DFT results

r²SCAN gives In$_{2}$TiO$_{5}$ (indium titanate) (Cmcm) an electrons per atom (filled shells, O 2p) of 4.9 and a band centre from the valence band top (filled shells, O 2p) of -2.08 eV. r²SCAN predicts that Hf$_{4}$GaC$_{2}$ (Cmcm) has a colour CIELAB (L*) of 71, a colour CIELAB (a*) of 1, a colour CIELAB (b*) of 0.00 and a colour CIELAB (C*) of 1. r2SCAN+rVV10 predicts that Ba$_{3}$AlO (Pm-3m) has a plasma frequency of 2.81 eV, a rms Fermi velocity of 3.80 ×10⁵ m/s, a resistivity times mean free path of 25.4 ×10⁻¹⁶ Ω m² and a spin polarisation of current of -52 %. r2SCAN+rVV10 predicts that In$_{6}$I$_{3}$BrCl$_{2}$ (C2/m) has an energy above hull of 51 meV/atom, a cohesive energy of 2.70 eV/atom, a density of 4.96 g/cm³ and a formation energy with spin-orbit coupling of -0.659 eV/atom. r2SCAN+U gives Zn$_{2}$Fe$_{3}$CrO$_{8}$ (R-3m) a bulk over shear modulus of 2.48, a longitudinal sound speed of 7.36 km/s, a transverse sound speed of 3.77 km/s, a mean sound speed of 4.22 km/s, a Debye temperature of 571 K and a minimum lattice thermal conductivity of 1.7 W/(m K). r2SCAN+rVV10 predicts that Rb$_{4}$Ce$_{3}$ScSe$_{8}$ (R-3m) has a formation energy of -2.0 eV per atom. r²SCAN predicts that Sr$_{7}$CaRh$_{2}$O$_{12}$ (R32) has an effective density of valence states at 300 K of 1.8e+20 per cm³, a distance to the next valence band of its spin of 0.03 eV and a distance to the valence top of the other spin of 0.17 eV. r²SCAN predicts that Sr$_{5}$Al$_{5}$Bi (P-6m2) has a permittivity at 633 nm (ε1) of -3.2 and a permittivity at 633 nm (ε2) of 19.